DFT results

| Compound | Symmetry | Case | Method | Remark | Result |
|---|---|---|---|---|---|
| Sc4C2F3 | - | P substituting for C in a sheet, 1 in 8 | DFT-HSE06 | - | density of states within about 0.4 eV of the Fermi energy 0.254 states/eV per atom |
| RbTl3La2In2O8 | C2/m | - | DFT-r2SCAN | doubtful | m_e* 0.24 m0 |
| ZrTiSn | P31m | - | DFT-PBEsol | - | density of states within about 0.4 eV of the Fermi energy 0.777 states/eV per atom |
| Cd4MgZn3S2Te6 | Cm | - | DFT-r2SCAN | - | atomic volume 29.9 Å³ per atom |